Sr₂TeCl₂ (space group P3̄m1)
functional: r2SCAN+D3(BJ)
ΔH_f: -2.6 eV/atom

AuLaBa₂ (space group Pmmn)
functional: PET-OMat-S (machine-learned potential)
ΔH_f: -0.3 eV/atom

AuPt₅ (space group P6̄2m)
functional: DFT-LDA
remark: doubtful: it includes the strain energy of another functional's geometry
ΔH_f: 0.1 eV/atom

Al₅Ir₂NiCo₂ (space group P1̄), P1̄ ordering
functional: SOGGA11
remark: doubtful: it includes the strain energy of another functional's geometry
ΔH_f: -0.7 eV/atom

Ti₄CdCaO₈ (space group Amm2)
functional: r2SCAN+D3(BJ)
ΔH_f: -3.0 eV/atom

Lu₃O₄Br (space group P4/mmm)
functional: r2SCAN meta-GGA
ΔH_f: -3.5 eV/atom

Co₅IrSc₆ (space group Cmmm)
functional: MS-PBEl
remark: doubtful: it includes the strain energy of another functional's geometry
ΔH_f: -0.5 eV/atom

C14H10B2Cl4O4 (space group P-1)
functional: r2SCAN+D3(BJ)
ΔH_f: -0.5 eV/atom

CoV₅Si₂ (space group P4̄m2)
functional: r2SCAN-L
remark: doubtful: it includes the strain energy of another functional's geometry
ΔH_f: -0.4 eV/atom

Ti₃Ta₂ZrGe₂Si (space group Amm2)
functional: rSCAN
ΔH_f: -0.7 eV/atom

BiCuS (space group P1)
functional: r2SCAN+D3(BJ)-ATM
ΔH_f: -0.2 eV/atom

Mg₅S₂SeTe₂ (space group Cm)
functional: HSE06 hybrid DFT
ΔH_f: -1.3 eV/atom

Cu₂AgFrS₂ (space group C2/c), C2/c ordering
functional: PET-MAD-S 1.6 (machine-learned potential)
remark: doubtful: it relaxed to a cell whose proportions differ from the given one's by over 8%
ΔH_f: -0.6 eV/atom

Ni₂MoZrGe₄ (space group P4mm)
functional: DFT (PBEsol)
ΔH_f: -0.4 eV/atom

TiHfSSe₃ (space group Pm)
functional: vdW-DF2
remark: doubtful: it includes the strain energy of another functional's geometry
ΔH_f: -1.3 eV/atom

BaPb2GaO4F (space group I4/mcm)
functional: DFT (PBEsol)
ΔH_f: -2.0 eV/atom